DFT results

According to r2SCAN, the Si_Ni substitutional defect at the Σ11 (113) symmetric [1-10]-tilt grain boundary in fluorite NiSi2 (substituting on the most compressed Ni site, one antisite atom per 0.72 nm²) (remark: not checked against measurements) has a segregation energy from a substitutional site in bulk NiSi2 (negative if bound) of 0.32 eV.